1. KNbO$_3$ (potassium niobate) (space group Pm$\bar{3}$m), (001) biaxial strain, ε$_∥$ = +2%, ε$_⊥$ = 0: LAK energy relative to the unstrained structure 13.55 meV per atom, average in-plane normal stress (+ tensile, − compressive) 8.582 GPa
2. ScTiC2 (space group R-3m), -1% uniaxial strain along [0001]: SevenNet-l3i5 (machine-learned potential) energy relative to the unstrained structure 1.184 meV per atom, uniaxial stress (tension positive) -3.325 GPa
3. cubic cadmium telluride, -1% axial strain in the [111] direction: MACE-MPA-0+D3(BJ) (machine-learned potential) energy relative to the unstrained structure 0.494 meV per atom, uniaxial stress (tension positive) -0.447 GPa
4. ReTe$_2$ (rhenium ditelluride) (space group Pa$\bar{3}$), biaxially strained by -1.6% in the (110) plane: CHGNet 0.3.0 (machine-learned potential) energy relative to the unstrained structure 5.150 meV per atom, average in-plane normal stress (+ tensile, − compressive) -2.133 GPa
5. ordered Ba$_{0.5}$Sr$_{0.5}$F$_2$ (space group P4/mmm), biaxially strained by -1% in the (100) plane: PET-MAD-S 1.6 (machine-learned potential) energy relative to the unstrained structure 1.251 meV per atom, average in-plane normal stress (+ tensile, − compressive) -1.179 GPa
6. PbCdSeTe (space group R3m), +3% axial strain in the [11$\bar{2}$0] direction: SevenNet-0 (machine-learned potential) energy relative to the unstrained structure 2.452 meV per atom, uniaxial stress (tension positive) 0.869 GPa
7. Sn$_4$Ge$_7$Si (space group P3m1), [0001]–[11$\bar{2}$0] shear strain: +1.5%: PET-OMAD-S (machine-learned potential) energy relative to the unstrained structure 0.437 meV per atom, shear stress component 0.349 GPa
8. pyrochlore cadmium pyroantimonate, biaxially strained by -3% in the (001) plane: PBE (remark: doubtful) energy relative to the unstrained structure 22.04 meV per atom
9. Mn-Co-Ga-Sn compound Mn$_3$Co$_6$Ga$_2$Sn (space group P$\bar{3}$m1), -3.6% axial strain in the [0001] direction: CHGNet 0.3.0 (machine-learned potential) energy relative to the unstrained structure 7.540 meV per atom, uniaxial stress (tension positive) -5.685 GPa
10. antiperovskite Ca$_3$SbN, -2% axial strain in the [110] direction: PBE energy relative to the unstrained structure 3.523 meV per atom, uniaxial stress (tension positive) -2.461 GPa
11. ordered ZnS$_{0.5}$Se$_{0.5}$ (space group P3m1), -2.25% [0001] uniaxial strain, lateral dimensions fixed: PBEsol energy relative to the unstrained structure 4.860 meV per atom, uniaxial stress (tension positive) -3.189 GPa
12. ordered Ge$_{0.5}$Si$_{0.5}$O$_2$ (space group P2$_1$/c), -1% axial strain in the [100] direction: PET-OMAD-S (machine-learned potential) energy relative to the unstrained structure 0.864 meV per atom, uniaxial stress (tension positive) -3.230 GPa
13. GaAlP2 (space group P-4m2), +1.5% uniaxial strain along [100], other dimensions held: rSCAN energy relative to the unstrained structure 2.463 meV per atom, uniaxial stress (tension positive) 2.548 GPa
14. InGaAl2N4 (space group I-4), +2.4% uniaxial strain along [100]: LDA energy relative to the unstrained structure 3.369 meV per atom, uniaxial stress (tension positive) 4.059 GPa
15. BiCl$_3$ (bismuth chloride), 2D slab, both in-plane lattice constants changed by -1.2%: PBEsol energy relative to the unstrained structure 1.143 meV per atom, avg. in-plane σ$_{2D}$ (tension > 0) -0.216 N/m
16. potassium iron telluride (KFeTe$_2$) (space group C2/c), (010) biaxial strain, ε$_∥$ = +3%, ε$_⊥$ = 0: PBE+U (remark: doubtful: it includes the strain energy of another functional's geometry) energy relative to the unstrained structure -10.89 meV per atom